Calculated properties

With DD-PBE0 on HSE06 geometries, we obtain for an O monovacancy next to As incorporated on the Si sublattice in α-quartz SiO2 (charge 0, spin 1/2, about C1 symmetry, nucleus: O with 1 Si at 1.62 Å and 1 As at 1.78 Å, 3.91 Å from the atom with the most spin) an a_iso(¹⁷O) of -14.1 MHz, an anisotropic ¹⁷O hyperfine coupling constant b (A∥ = a + 2b) of -3.25 MHz, an electric quadrupole interaction constant eQV_zz/h of O-17 of -7.11 MHz and a net unpaired spin inside the atomic Voronoi polyhedron of 0.011 electrons.
Calculations on Cu incorporated on the Hf sublattice in monoclinic HfO2 (charge -2, spin 1/2, about C1 symmetry, nucleus: O with 1 Cu at 1.93 Å and 2 Hf at 2.01 to 2.08 Å, 1.93 Å from the atom with the most spin) with DD-PBE0 on HSE06 geometries yield an a_iso(¹⁷O) of -46.4 MHz, an anisotropic ¹⁷O hyperfine coupling constant b (A∥ = a + 2b) of -12.2 MHz, an electric quadrupole interaction constant eQV_zz/h of O-17 of -2.23 MHz and a net unpaired spin inside the atomic Voronoi polyhedron of 0.069 electrons.